strained cells' stresses (r2SCAN) gives SnCa3F2 (#63) a longitudinal modulus, as AMSET was given it of 83 GPa.